First-principles data

monoclinic Sr₂TaN₃ (space group C2/c, no. 15) by r²SCAN → density 6.20 g/cm³, energy above competing phases -156 meV/atom, cohesive energy 5.68 eV/atom
tetragonal RbRu₂P₂ (space group I4/mmm, no. 139) by r²SCAN → density 5.41 g/cm³, energy above competing phases -91 meV/atom, cohesive energy 4.76 eV/atom, states at Fermi level 0.44 per eV per atom
orthorhombic GaTeI (space group Pnnm, no. 58) by r²SCAN → density 4.75 g/cm³, energy above competing phases -30 meV/atom, cohesive energy 2.63 eV/atom; vs observed: GaTeI (phase not stated): density = 4.75 g/cm³
U3Rh4Ge4 (space group Cm) by r²SCAN → density 10.73 g/cm³, energy above competing phases 208 meV/atom, cohesive energy 5.40 eV/atom, states at Fermi level 0.70 per eV per atom
Li4Re5N10 (space group Cm) by r²SCAN → density 9.85 g/cm³, energy above competing phases 39 meV/atom, cohesive energy 5.37 eV/atom, states at Fermi level 0.07 per eV per atom
orthorhombic LiAg₃S₂ (space group Pccm, no. 49) by r²SCAN+rVV10 → density 5.13 g/cm³, cohesive energy 3.31 eV/atom
cubic Y₂HgSe₄ (space group Fd3̄m, no. 227) by r²SCAN+rVV10 → density 5.75 g/cm³, cohesive energy 4.51 eV/atom
YTa4B4 (space group Immm) by GGA-PBE → density 11.87 g/cm³, energy above competing phases 169 meV/atom, cohesive energy 7.42 eV/atom, states at Fermi level 0.62 per eV per atom
Chevrel-phase HgMo₆Se₈ by r²SCAN → density 7.24 g/cm³, cohesive energy 4.18 eV/atom, states at Fermi level 0.432 per eV per atom
tetragonal CdGeO₃ (space group I4̄, no. 82) by r²SCAN → density 4.04 g/cm³, energy above competing phases 95 meV/atom, cohesive energy 4.25 eV/atom; vs observed: CdGeO3 (diopside type, C2/c): density = 5.7 g/cm³ (direct density measurement)
α-AlO(OH) by GGA-PBE → density 3.28 g/cm³, energy above competing phases 7 meV/atom, cohesive energy 5.26 eV/atom; vs observed: density = 3400 kg/m³, or 3.4 g/cm³ (diaspore, α, 298 K)
rhombohedral Mg₂Ni₃Al (space group R3̄m, no. 166) by r²SCAN → density 5.14 g/cm³, cohesive energy 3.83 eV/atom, states at Fermi level 0.35 per eV per atom